Simulation summary

At the r2SCAN meta-GGA level, the (0001) surface of Sr3Mg2In (space group P-3m1) (ending in half a plane of Mg over Sr and Mg) shows a work function φ of 2.71 eV.

At the r2SCAN meta-GGA level, a (01-11) slab of Li3DySb2 (space group P-3m1) (Li termination above Li and Sb) shows a work function φ of 2.28 eV.

According to r²SCAN+rVV10, a (001) slab of La4IrSe2S (space group P2/m) (a half-occupied layer of Se termination above La) has a work function φ of 4.38 eV.

According to r2SCAN meta-GGA, a (001) slab of TaW (space group Cm) (Ta termination above Ta and W) has a work function φ of 3.81 eV.

According to r2SCAN meta-GGA, a (100) slab of NdFe4Al8 (space group I4/mmm) (NdAl4 termination above Al) has a work function φ of 4.03 eV.

At the r2SCAN meta-GGA level, a (0001) slab of NdAu3Al7 (space group R-3c) (a half-occupied layer of Al termination above Nd) shows a work function φ of 3.59 eV.

According to r2SCAN meta-GGA, the (110) surface of Cu2HgSnSe3S (space group Cm) (ending in half a plane of Se over Cu) has a work function φ of 5.57 eV.

According to r2SCAN meta-GGA, a (312) slab of Ta4Rh5Sb5 (space group I-4) (RhSb termination above Ta4Rh3Sb4) has a work function φ of 4.37 eV.

At the r2SCAN meta-GGA level, a (11-20) slab of MnFe3Si4 (space group R3) (a half-occupied layer of Si termination above FeSi) shows a work function φ of 4.69 eV.

According to r2SCAN meta-GGA, the (111) surface of ScNi2Al (space group Fm-3m) (ending in Ni over Al) has a work function φ of 4.36 eV.

According to r2SCAN meta-GGA, the (100) surface of CaRhSn2 (space group Cmcm) (ending in CaRhSn2 over CaRhSn2) has a work function φ of 4.01 eV.

At the r2SCAN meta-GGA level, a (100) slab of MnPt8 (space group I4/mmm) (a half-occupied layer of Pt termination above 3 Pt) shows a work function φ of 5.44 eV.

At the r2SCAN meta-GGA level, a (100) slab of antiperovskite Sc3SnC (Sc2C termination above ScSn) shows a work function φ of 3.51 eV.

At the r2SCAN meta-GGA level, a (10-11) slab of HfMn2 (space group P6_3/mmc) (a half-occupied layer of Mn termination above 2 Mn) shows a work function φ of 3.97 eV.

According to r2SCAN meta-GGA, a (001) slab of Ba2Rh3IrGe4 (space group P-4m2) (a half-occupied layer of Ba termination above Ge and 2 Rh) has a work function φ of 1.44 eV.

At the r²SCAN+rVV10 level, a (100) slab of TaWTe4 (space group Cm) (Te termination above Te and W) shows a work function φ of 5.01 eV.

According to r2SCAN meta-GGA, a (221) slab of Zr8C3N2 (space group C2/m) (Zr8C3N2 termination above Zr8C3N2) has a work function φ of 3.42 eV.

According to r2SCAN meta-GGA, a (10-11) slab of Nb2PtGa3 (space group P6_3/mmc) (Nb termination above NbGa) has a work function φ of 3.90 eV.

According to r2SCAN meta-GGA, a (110) slab of ZnSe (zinc selenide) (space group Fm-3m) (a half-occupied layer of ZnSe termination above ZnSe) has a work function φ of 5.25 eV. Experiment gives ZnSe (F-43m) a work function of 4.84 eV.

According to r2SCAN meta-GGA, a (110) slab of ScFe4Si2 (space group Pnnm) (Fe termination above Fe and FeSi) has a work function φ of 3.89 eV.

According to r2SCAN meta-GGA, the (100) surface of YPd2Sb (space group Fm-3m) (ending in half a plane of Pd over YSb) has a work function φ of 3.77 eV.

According to r2SCAN meta-GGA, the (110) surface of Yb2MnS4 (space group Fd-3m) (ending in YbS1.5 (out of YbS2) over YbMnS2) has a work function φ of 5.03 eV.

At the r2SCAN meta-GGA level, a (211) slab of Nb3Sb (space group Pm-3n) (Nb termination above NbSb) shows a work function φ of 3.80 eV.

According to r2SCAN meta-GGA, the (001) surface of Ca8In3 (space group P-1) (ending in half a plane of Ca over 3 Ca) has a work function φ of 2.57 eV.